VRh₃ in Pm3̄m | M06-SX | density of states within about 0.2 eV of the Fermi level 0.306 states/eV per atom | mean Fermi velocity 8.920 10⁵ m/s
Ba₂Au₃Pb₄As in P4̄m2 | r2SCAN (remark: doubtful) | density of states within about 0.2 eV of the Fermi level 0.485 states/eV per atom
MnCo₃Pd in Imm2, -3.6% biaxial strain parallel to (010) | HSE06 | density of states within about 0.2 eV of the Fermi level 0.316 states/eV per atom | spin polarisation near the Fermi level -28.55 % | largest spin moment on one atom 3.691 μB
BaCu₂Bi₄ in Cmmm | r2SCAN+D3(BJ) (remark: doubtful) | density of states within about 0.2 eV of the Fermi level 0.407 states/eV per atom
Cu₂HgPbSeTe₃ in Cm | rev-vdW-DF2 | density of states within about 0.2 eV of the Fermi level 0.297 states/eV per atom
Cu₂Te in Cmcm, +2% biaxial strain parallel to (010) | HSE06+D3(BJ) | density of states within about 0.2 eV of the Fermi level 0.291 states/eV per atom
CsIrF6 in R-3m, +1.5% uniaxial strain along [0001], other dimensions held | PBEsol (remark: doubtful: the average over energy may be far from the value at the Fermi level itself, and can even change the other way) | density of states within about 0.2 eV of the Fermi level 0.971 states/eV per atom
LaZr₂Pb in Cmcm | r2SCAN | density of states within about 0.2 eV of the Fermi level 0.831 states/eV per atom | shear modulus (Hill average) 32.03 GPa | Young's modulus (Hill average) 82.69 GPa | Poisson's ratio (Hill average) 0.291 | longitudinal speed of sound in a polycrystal 3.768 km/s | transverse speed of sound in a polycrystal 2.046 km/s